Calculated properties

According to r2SCAN, Sn substituting for Ge in TiVGe [P4/nmm] (1 in 8) has an a of 3.598 Å, a lattice parameter c of 7.088 Å, an average distance from the impurity site to the 9 nearest atoms of 2.702 Å and a ΔV_atom/V_atom of 2.220 %.
At the r2SCAN level, Pd₃AuSn₂Sb₆ [R3̄, #148] shows an a of 9.303 Å and a lattice parameter c of 11.40 Å.
According to PBEsol, H incorporated on the F sublattice (H_F) (7-fold site) in SrAg₆F₈ [R3̄, #148] (1 out of 16) has an a of 8.993 Å, a lattice parameter c of 9.522 Å, an average distance from the impurity site to the 7 nearest atoms of 2.449 Å and a ΔV_atom/V_atom of -2.914 %.
At the r2SCAN level, vanadium incorporated on the Ti sublattice (site 1 of 2) in Ti₄NbC₃N₂ [R3̄m, #166] (1 out of 16) shows an a of 3.050 Å, a lattice parameter c of 37.44 Å, an average distance from the impurity site to the 6 nearest atoms of 2.133 Å and a ΔV_atom/V_atom of -0.503 %.
According to HSE06, MgSnN₂ [I4̄2d, #122] has an a of 4.819 Å, a lattice parameter c of 9.543 Å, a mass density of 5.127 g/cm³, a mean distance to the closest neighbouring atom of 2.072 Å and a shortest interatomic distance of 2.064 Å.
At the r2SCAN level, Sn incorporated on the Ga sublattice (Sn_Ga) (site 5 of 5) in Ga₅AlAsSb₅ [Pm, #6] (1 out of 20) shows an a of 7.469 Å, a b lattice parameter of 4.315 Å, a lattice parameter c of 10.54 Å, an average distance from the impurity site to the 4 nearest atoms of 2.785 Å and a ΔV_atom/V_atom of 1.510 %.
According to HSE06, Ta2SnO6 [C2/c] has an a of 17.27 Å, a b lattice parameter of 4.866 Å, a lattice parameter c of 5.566 Å, a mass density of 8.188 g/cm³, a mean distance to the closest neighbouring atom of 1.929 Å and a conventional-cell β of 91.59 deg.
At the r2SCAN level, Pd₅AgSi [P4/mmm, #123] shows an a of 3.958 Å and a lattice parameter c of 6.877 Å.
At the r2SCAN level, Ge incorporated on the Cu sublattice (Ge_Cu) (site 3 of 3) in η2-AlCu (1 out of 15) shows an a of 12.06 Å, a b lattice parameter of 4.077 Å, a lattice parameter c of 6.956 Å, an average distance from the impurity site to the 11 nearest atoms of 2.675 Å and a ΔV_atom/V_atom of 1.923 %.
According to r2SCAN, C incorporated on the P sublattice (C_P) in B8 AlP (1 out of 18) has an a of 3.562 Å, a lattice parameter c of 5.679 Å, an average distance from the impurity site to the 6 nearest atoms of 2.173 Å and a ΔV_atom/V_atom of -2.074 %.
At the r2SCAN level, chalcopyrite CuBSe₂ [I4̄2d, #122] shows an a of 5.290 Å and a lattice parameter c of 9.664 Å.
At the r2SCAN level, MnFeGa₁₂ [Amm2, #38] shows an a of 8.945 Å, a b lattice parameter of 7.387 Å and a lattice parameter c of 6.493 Å.